DFT results

## rock-salt SnAs(001) surface in Fm-3m, No. 225, film thickness 14.3 Å
GGA-PBEsol results
work function: 4.33 eV

## NiAuSb2 in P-3m1, No. 164
GGA-PBE results
frequency of the lowest Γ-point optical mode (negative values denote imaginary frequencies): 69.87 cm⁻¹

## CdS in I-4m2, No. 119, neutral S_i center, (001) biaxial strain ε = -0.5%, 32-atom cell, S-rich limit
PBE+D3(BJ) results
remark: doubtful: it includes the strain energy of another functional's geometry
defect formation energy: 1.14 eV

## Ti2CO in R-3m, No. 166
GGA-PBEsol results
volume: 9.8 Å^3/atom

## Mo, (001) film, about 11 Å thick, with W for the outermost Mo
r²SCAN results
work function: 4.12 eV

## Mo3S5Se in Cm
GLLB-SC results
theoretical electronic band gap: 1.17 eV

## SbScSe2Te in R3m, No. 160, nanosheet, 1 monolayer
PET-OMat-S+D3(BJ) (machine-learned potential) results
ΔH_f: -0.73 eV atom⁻¹

## Re3Te2Se2Br in P-1, No. 2, nanosheet, 1 monolayer
PBE+D3(BJ) results
electron affinity χ: 5.03 eV

## AlGa5Se3S3, sheet
PBE+D3 results
remark: doubtful
electron affinity χ: 3.67 eV

## InSc2YN4 in P2/m, No. 10
PET-MAD-S 1.6 (machine-learned potential) results
G_VRH: 120.6 GPa
VRH Young's modulus: 294.6 GPa
ν (Hill average): 0.222

## Al2Mo3Nb3C4 in P-3m1, No. 164
r²SCAN results
average DOS within approximately ±0.4 eV of the Fermi level: 0.469 states/eV per atom

## CoAg in R-3m, (11-20) surface, 8.1 Å film
revPBE results
net magnetic moment μ: 0.88 Bohr magnetons per atom